DFT-r2SCAN run on monoclinic HfO2 (space group P21/c), interstitial Hf, net spin 0 μB at charge 0 and 1 μB at charge -1 (remark: the host also self-traps holes; such energies were too low in their lab check) finished: vertical emission energy if radiative (hole capture at charge -1) = 3.75 eV
DFT-PBEsol run on (2×1)-reconstructed Si(100) surface with each dimer capped by one OH and one H and all OH on the same side of the row, band of the symmetric C-H stretch of CH3 bonded to C (3 modes per cell) at the reacting site after the step O-H* + Hf(NEtMe)4 → O-Hf(NEtMe)3* + HNEtMe, 1.2 nm² supercell (remark: not checked against measurements; the product may have lower forms) finished: infrared intensity (per cell, field normal to the surface) = 9.5 km/mol